Computed values

Calculations on V substituting for Pt in 1T-PtS2 in P-3m1 (11.1% V) with r2SCAN+D3(BJ) (remark: doubtful: the moment doesn't fit the electron count, so bands are partly filled on this k-mesh) yield a M$_{tot}$ per cell of 1.516 μB and a maximum site-projected spin moment of 1.530 μB.
Calculations on the (010) surface of Sc2Te3 in Immm (14.4 Å film) with DFT-r2SCAN yield a valence band maximum below the vacuum level of 5.17 eV.
With DFT (LDA), we obtain for the (010) facet of SrZn$_{2}$F$_{6}$ (strontium zinc fluoride) in C2/m (film 8.0 angstroms in thickness) a valence band maximum below the vacuum level of 7.53 eV.
Calculations on a neutral Te vacancy (site 1 of 2) in Zn4S3Te in Cm (32-atom cell, from the pure elements) with MACE-MPA-0 (machine-learned potential) yield a formation enthalpy of 2.76 eV.
With DFT-PBEsol, we obtain for a sheet of ZrP2O6F2 an electron affinity (EA) of 3.66 eV.
Calculations on neutral interstitial Mg in KMg$_{4}$Bi$_{3}$ intermetallic in P4/mmm (simulation box of 32 atoms) with DFT-r2SCAN yield a maximum host-atom displacement of 0.092 Å.
With DFT-HSE06, we obtain for the (100) facet of PdPtGe (palladium platinum germanide) in P4/nmm (film 7.7 angstroms in thickness) a density of states N(E) averaged over approximately E$_{F}$ ± 0.2 eV of 0.307 states/eV per atom.
Calculations on the (100) facet of WCo$_{2}$Pt intermetallic in I-4m2 (film 7.3 angstroms in thickness) with DFT-r2SCAN yield a γ$_{surf}$ of 2.88 J/m^2.
Calculations on YScIr in Pnma with DFT-PBEsol yield a Debye temperature derived from elastic moduli of 174.9 K.
Calculations on a neutral Hf-on-Al antisite defect (site 3 of 4) in ScHf$_{2}$Al$_{9}$ intermetallic in P4/mmm (simulation box of 24 atoms) with DFT-r2SCAN yield a density of states N(E) averaged over approximately E$_{F}$ ± 0.4 eV of 0.355 states/eV per atom.
Calculations on a (11-20) slab of WTi$_{2}$VC$_{4}$ (tungsten titanium vanadium carbide) (around 8 Å in thickness) with DFT (LDA) yield a density of states N(E) averaged over approximately E$_{F}$ ± 0.2 eV of 0.413 states/eV per atom.
Calculations on BaCaCu8P4 in C2/m with DFT-r2SCAN yield a ρ$_{calc}$ of 5.870 g/cm³, a mean nearest-neighbor separation of 2.417 Å, a unit-cell parameter a of 7.863 Å, a lattice constant b of 7.993 Å, a c lattice constant of 7.546 Å and a conventional unit cell angle β of 105.0 °.
Calculations on a neutral vacant Mg site (next to 1 S and 3 Te) in Zn$_{2}$Mg$_{2}$S$_{3}$Te in P3m1 (simulation box of 32 atoms) with PBEsol+D3(BJ) (remark: doubtful) yield a M$_{tot}$ per cell of 0.220 μB and a maximum site-projected spin moment of 0.053 μB.
Calculations on CuPt$_{5}$PdCo$_{4}$Fe in Pm with DFT-r2SCAN yield a ρ$_{calc}$ of 14.75 g/cm³, a mean nearest-neighbor separation of 2.632 Å, a c lattice constant of 11.00 Å, a conventional unit cell angle β of 90.12 °, an average distance between Pt and its 12 nearest neighbours of 2.672 Å and an average distance between Pd and its 12 nearest neighbours of 2.678 Å.
With DFT-r2SCAN, we obtain for Sn substituting for C in Si4CGe3 in P3m1 (1 in 4) a density of states N(E) averaged over approximately E$_{F}$ ± 0.4 eV of 0.142 states/eV per atom.
Calculations on Co at the Rh position (site 1 of 3) in La$_{2}$Rh$_{5}$B$_{4}$ (lanthanum rhodium boride) in Fmmm (1/15 substitution) with DFT-HSE06 yield an energy of substitution of 1.83 eV.